Calculations on MoF6 adsorbed on surface-chlorinated (-111)-oriented monoclinic HfO<sub>2</sub> carrying 2.3 terminally bound and 6.9 bridge-bonded Cl per nm² (surface cell area 1.31 nm²) with rev-vdW-DF2//r2SCAN+rVV10 (remark: not checked against measurements; includes the strain of a crowded layer) yield a molecular adsorption energy (negative if bound) of -0.24 eV.
With r2SCAN+rVV10, we obtain for dicarbonyl(cyclopentadienyl)(ethyl)ruthenium adsorbed on clean (100) surface of TiN (surface cell area 1.16 nm²) (remark: not checked against measurements) a molecular adsorption energy (negative if bound) of -1.76 eV.